Calculated properties

formula; symmetry; case; method; net spin moment [Bohr magnetons per atom]
MnS; R-3m; -; DFT (PBEsol); 0.0
Co4B3; C2/c; P = 7.5 GPa; r2SCAN meta-GGA; 0.5
Cs3Cd2CoF9; Amm2; -; PBE+U; 0.2
FeNbS4; P-6m2; spins ferromagnetic; r2SCAN+rVV10; 0.3